| compound | case | method | remark | result |
|---|---|---|---|---|
| fluorinated bixbyite Y2O3(111), with 9.3 F per nm² | surface Y atom (bonded to 4 O and 2 F; 0.9 Å below the surface's top heavy atom) | r2SCAN ΔSCF on r2SCAN+rVV10 geometries | its lab check passed, but had no case like this; one of several forms of this termination; its calibration, in a metal, may not carry over; less sure for a transition metal in a compound | core-level Y 3d5/2 binding energy (from the vacuum level, calibrated to one measured line) 161.91 eV |
| Zn–Bi pair (neutral atoms, isolated) | lowest electronic state identified | scalar-relativistic r2SCAN | - | energy of the next electron configuration found above the lowest (1.2 Å apart) 0.19 eV; energy of the next electron configuration found above the lowest (1.3 Å apart) 0.71 eV; energy of the next electron configuration found above the lowest (2 Å apart) 0.73 eV; energy of the next electron configuration found above the lowest (2.2 Å apart) 0.25 eV; energy of the next electron configuration found above the lowest (2.4 Å apart) 0.15 eV; energy of the next electron configuration found above the lowest (2.6 Å apart) 0.49 eV |